First-principles data

IrO2 in P42/mnm, P migration by the interstitial mechanism, in the fastest direction, along [001], under 1 bar of P2, as if the solution stayed dilute and no compound formed
functional: r2SCAN + harmonic transition-state theory
remark: not checked against measurements; one saddle of the network is mostly a move of host atoms, with an assumed prefactor; reaching this path from the most stable site may cost more
base-10 logarithm of the permeability in atoms per meter per second at 100 °C: -26.0
base-10 logarithm of the permeability in atoms per meter per second at 400 °C: -6.7
base-10 logarithm of the permeability in atoms per meter per second at 800 °C: 2.3